hybrid DFT (HSE06) predicts that the N_O-Ta_Hf associate in o-HfO2 (Pca21) (charge +1, spin 1/2, on the O site with 3 Hf at a mean 2.10 Å, about C1 symmetry, nucleus: Hf with 6 O at 2.03 to 2.24 Å and 1 N at 2.25 Å, 2.25 Å from the atom with the most spin) (remark: hardly checked against measurements for such a metal; the electron may be partly the host's own; the isotropic part lacks core polarization) has a principal ¹⁷⁷Hf hyperfine value (smallest in size) of -13.9 MHz, a principal ¹⁷⁷Hf hyperfine value (middle in size) of -14.5 MHz and a principal ¹⁷⁷Hf hyperfine value (largest in size) of -15.9 MHz. hybrid DFT (HSE06) gives F on O's site next to Y on Zr's site in HfZrO4 (Pc) (polar orthorhombic phase, Hf and Zr in alternate (001) planes, charge +1, spin 1/2, on the O site with 1 Hf and 2 Zr at a mean 2.11 Å, about C1 symmetry, nucleus: Hf with 7 O at 2.09 to 2.24 Å, 2.12 Å from the atom with the most spin) (remark: a lower, rearranged state exists; the isotropic part lacks core polarization) a principal ¹⁷⁷Hf hyperfine value (smallest in size) of -18.0 MHz, a principal ¹⁷⁷Hf hyperfine value (middle in size) of -18.3 MHz and a principal ¹⁷⁷Hf hyperfine value (largest in size) of -20.1 MHz.